Calculated properties

cubic elemental silicon (Si) (space group Fd-3m), interstitial Ta at the perfect 60° dislocation, Burgers vector 1/2⟨110⟩, line along ⟨110⟩, glide plane (111), core structure: glide set, with a 5/7 ring and its core atoms paired along the line, one defect per 15.4 Å of line by HSE06 on r2SCAN geometries (remark: the same calculation in r2SCAN missed its lab check) => binding energy to the dislocation (positive = attractive) for a mid-gap Fermi level, charge state +1 at the core and 0 in the bulk 0.90 eV, segregation energy to the dislocation for charge state +1, sign chosen so that positive means attraction 0.92 eV, segregation energy to the dislocation for charge state 0, sign chosen so that positive means attraction 0.73 eV
cubic tantalum metal (Ta) (space group Im-3m), randomly placed In atoms on Ta sites, 3.0 defects per 100 lattice sites by LDA on PBEsol geometries => N(E_F) 1.1 states/(eV atom)
2H-aluminium nitride, complex of Al-site Hf and a missing N atom, charge +1, spin 1/2, about Cs symmetry, nucleus: Hf with 4 N at 2.04 to 2.88 Å, part of the defect and with the most spin by hybrid DFT (HSE06) (remark: hardly checked against measurements for such a metal; the orbital term is left out, and may be large; the isotropic part lacks core polarization) => ¹⁷⁷Hf A-tensor eigenvalue of smallest magnitude -8.16 MHz, ¹⁷⁷Hf A-tensor eigenvalue of intermediate magnitude 12.2 MHz, largest-magnitude principal value of the ¹⁷⁷Hf hyperfine tensor 84.2 MHz
the aqueous cleavage of the Y-O bond of Y(OH)F(H2O)-OY(OH)2(H2O) (a cluster model of Y2O3) by HF, 3 further explicit waters, etchant at 1 mol/L, a path on which the metal first binds the new group by r2SCAN-D4/SMD//B3LYP-D4 (remark: this method missed its lab check; the change with temperature is unreliable; the metal has fewer neighbors than in many solids, so may react far more easily than its film; the metal may hold too few waters; ωB97M-V's barriers on metals are below measured ones; forms with a further bridge, which can be much lower, were left out) => per-bond log10 TST rate (rate in s⁻¹) for 1 M etchant at T = 80 °C 8.5
the reaction Al(CH3CH(CH2)CH3)2Cl* → Al(CH3CH(CH2)CH3)2* + Cl* on Al/Cu-terminated θ-CuAl2(101) by rev-vdW-DF2 (remark: this method puts whole depositions too far uphill) => Δ_rE for separately adsorbed species 0.03 eV
zinc-blende gallium(III) antimonide, Ga-site Ba by DD-RSH-CAM (remark: an unsure finite-size correction; not converged with the cell's size; a charge may not be stable; this method missed its lab check on levels) => E_ZPL (electron capture, initial charge 0) 0.70 eV
regular Zn atom (as a self-trapping site) near the interface of amorphous Al2O3 on amorphous InGaZn4O7, 4-coordinated site (all O) in amorphous InGaZn4O7, 3.5 Å away from interface 2 by hybrid DFT (HSE06) (remark: one site in one model) => integrated spin density in charge state 0 0.00 μ_B
melt-quenched amorphous InGaZnO4 (quench rate 3 K/ps), O atom (neighbours Ga at 1.83 Å (which has 4 O), Zn at 1.98 Å (5 O), Zn at 2.02 Å (4 O), In at 2.24 Å (6 O); 2.24 Å from the defect) at an O vacancy (charge +2; the missing O was bonded to 2 Ga and 2 Zn; nearest metals Ga at 2.1 Å, Zn at 2.2 Å, Zn at 2.3 Å, Ga at 2.4 Å and In at 3.4 Å) by HSE06 ΔSCF on r2SCAN geometries (remark: not checked against measurements; a learned potential made the glass; without the cell's charged background, about 0.2 eV higher per unit of positive charge) => XPS chemical shift ΔE_b of the O 1s level relative to its mean in the defect-free film 0.00 eV
Sc_Hf near the a-HfO2/a-InGaZn4O7 interface, 5-coordinated site (all O) in amorphous HfO2, 0.7 Å away from interface 1 by hybrid DFT (HSE06) (remark: one site in one model; involves a charge at which the stack's own anions bond to each other; this method missed its lab check) => U_eff = E(q+1) + E(q−1) − 2E(q) at q = 0 -0.17 eV
cyclo[CCH2CH2CHCHCH2CH2CH]* + O* → cyclo[CCCH2CH2CHCHCH2CH2]* + OH* on Ir(100) by r2SCAN+rVV10//rev-vdW-DF2 (remark: the same calculation in rev-vdW-DF2 missed its lab check) => E_act vs. separately adsorbed reactants 0.42 eV
reaction of H3O⁺(aq) with the GaN model cluster GaCl2(H2O)-NHGa(OH)2(H2O) that hydrolyzes the Ga–N bond, hydrolysis reaction, 3 additional explicit waters, etchant concentration 1 mol/L by ωB97M-V/SMD//B3LYP-D4 (remark: this method missed its lab check; includes the metal's uptake of water; the metal may hold too few waters; forms with a further bridge, which can be much lower, were left out) => Gibbs free energy of the reactant complex relative to the separated reactants at 25 °C -13.3 kJ/mol, transition-state Gibbs energy with respect to the separated reactants (Ga–N scission, 25 °C) 57.9 kJ/mol, relative free energy of the product complex (PC) at 25 °C, with the sum of the isolated reactants set to zero -40.8 kJ/mol
fluorinated rutile TiO2(110), with 5.2 terminal F and 5.2 bridging F per nm², band of the Ti-F stretch of F bonded to Ti (one mode per cell), cell covering 1.1 square nanometres by r2SCAN+rVV10 (remark: not checked against measurements; one of several forms of this termination) => absolute IR intensity A per cell (E-field perpendicular to the surface) 390 km/mol
the reaction Si3H8* → SiH3SiH2* + SiH3* on Si-terminated Mo3Si(110) precovered with 3.0 CO per nm², 1.35 nm² cell by harmonic transition-state theory on optB88-vdW//rev-vdW-DF2 (remark: the same calculation in rev-vdW-DF2 missed its lab check on clean surfaces' barriers; an adsorbate has partly split) => log10 of the reverse reaction rate per site in s⁻¹ at unit coverages and 300 °C 2.5
a-In–Ga–Zn–O with cation ratio In:Ga:Zn = 5:1:3, Zn atom (bonded to 5 O; 3.63 Å from the defect) at an O vacancy (charge 0; the missing O was bonded to 1 In, 1 Ga and 1 Zn; nearest metals Ga at 1.4 Å, Zn at 1.6 Å, In at 2.1 Å, Zn at 3.3 Å and Zn at 3.4 Å) by HSE06 on r2SCAN geometries (remark: such values missed their lab check; a learned potential made the glass) => nuclear quadrupole coupling constant C_Q of ⁶⁷Zn 22.6 MHz
a-In–Ga–Zn–O with cation ratio In:Ga:Zn = 3:1:1, O atom (neighbours Zn at 2.05 Å (which has 4 O), Zn at 2.08 Å (4 O), In at 2.10 Å (5 O), In at 2.16 Å (4 O); 2.46 Å from the defect) at an O vacancy (charge +2; the missing O was bonded to 3 In and 1 Zn; nearest metals In at 2.5 Å, In at 2.6 Å, Zn at 2.7 Å, In at 2.9 Å and In at 3.4 Å) by DFT (r2SCAN) (remark: not checked against measurements; a learned potential made the glass; without the cell's charged background, about 0.2 eV higher per unit of positive charge; with the core hole its sign may differ) => O 1s binding energy shift in the initial-state approximation, relative to the O mean in the pristine film 0.93 eV, ΔE_B(O 1s, initial state) with respect to the same site in the defect-free cell 0.95 eV
Cu(P(CH3)3)Cp adsorbed on Al/Cu-terminated η2-CuAl(001) (axes b < c < a) by r2SCAN+rVV10//rev-vdW-DF2 (remark: the same calculation in rev-vdW-DF2 missed its lab check) => formation energy (against Cu(P(CH3)3)Cp(g)) -2.04 eV, formation energy referenced to solid Cu and gas-phase CH4, PH3 and H2 6.54 eV